Within LAK on r2SCAN geometries, an In atom (bonded to 5 O and 1 H; to 6 O without the defect; 1.94 Å from the defect) at an O vacancy holding two H (charge +2; as one H on metal and a hydroxyl; the missing O was bonded to 1 In and 3 Zn; nearest metals Zn at 1.9 Å, In at 1.9 Å, Zn at 2.0 Å, Zn at 3.1 Å and Zn at 3.2 Å) in a-InGaZnO4 at a low density of 4.75 g/cm³ (remark: such values missed their lab check, which had only other elements; a learned potential made the glass) is found to have a ¹¹⁵In NQCC (C_Q) of 82 MHz.